Q: What does DFT (r2SCAN) give for SrAl$_{3}$Si (I4mm, No. 107)?
A: The magnetic moment is 0.00 μB/atom.

Q: What does DFT (r2SCAN) give for AlPO$_{4}$ (I$\bar{4}$, No. 82)?
A: The magnetic moment is 0.00 μB/atom.

Task: estimate the r2SCAN+U result for rhombohedral perovskite LaCuO$_{3}$.
Answer: density ρ 7.21 g/cm^3 and E$_{compound}$ − E$_{competing}$ phases 14 meV per atom

Q: What does DFT (r2SCAN) give for NbGe2 (P6222)?
A: The atomic volume is 16.2 Å^3/atom.